Calculated properties

Task: estimate the LDA result for In2GaAl2P5 (Imm2, #44).
Answer: calculated band gap 1.4 eV

When ScN (Fm-3m) is measured, the formation enthalpy is -284.5 kJ/mol, or -1.474 eV/atom (single crystal, 298 K).
Q: What does PBEsol+SOC give for rock-salt ScN (Fm-3m) (remark: doubtful: it includes the strain energy of another functional's geometry)?
A: The energy of formation is -2.1 eV per atom.

Task: estimate the rev-vdW-DF2 result for CdSnSbBi (Pmm2) (remark: without LO-TO splitting).
Answer: top optical phonon 114 cm⁻¹

Task: estimate the PBEsol result for lithium strontium orthosilicate (P3121, #152) (at a pressure of 10 GPa).
Answer: volume 10 Å³ per atom